First-principles data

MS-B86bl predicts that a sheet of MnC2O6 (space group R-3) (2 layers) has a calculated energy band gap of 2.12 eV.
PBEsol gives O2Pb (space group C2/m) a density of states N(E) averaged over approximately EF ± 0.2 eV of 0.136 states/eV per atom.
r²SCAN gives substitutional C on the O site (next to 3 Al) in CaTi2O4-type Al2MgO4 (2.5% C) a cell spin magnetic moment of 2 μB and a highest spin magnetic moment among all atomic sites of 1.067 μB.
r²SCAN predicts that As substituting for Ge in LaPtGeSi (space group P21/m) (1 in 8) has an energy of substitution of -0.49 eV.
r²SCAN gives a (100)-oriented CrMoNb6 surface (space group I4/mmm) (11.3 Å film) (remark: doubtful: the cells may be in different spin or electronic states, so their differences needn't come from the stated change) a density of states N(E) averaged over approximately EF ± 0.2 eV of 1.078 states/eV per atom.
PBEsol gives a (110)-oriented AlFe2W surface (space group P4/mmm) (8.1 Å film) a surface energy of 2.71 J/m^2.
PBEsol gives a (10-10)-oriented hexagonal H3O3Y surface (10.8 Å film) a VBM depth below vacuum of 5.67 eV.
r²SCAN predicts that NiPb3Y5 (space group P6_3/mcm) has a lattice constant a of 9.119 Å and a unit-cell edge length c of 6.741 Å.